{"compound": "ordered Ge₀.₁₂₅Si₀.₈₇₅", "space_group": "No. 121", "method": "GFN1-xTB (tight binding)", "cell volume per atom [Å³/atom]": 22.3}
{"compound": "Hf2Ru2SiGe3", "space_group": "Amm2", "method": "PET-OMat-S (machine-learned potential)", "cell volume per atom [Å³/atom]": 16.3}
{"compound": "AgCu₃", "space_group": "No. 194", "method": "EAM (force field)", "cell volume per atom [Å³/atom]": 13.6}
{"compound": "NbSn3Se6Te2", "space_group": "P3m1", "method": "r²SCAN+D3(BJ)", "cell volume per atom [Å³/atom]": 25.7}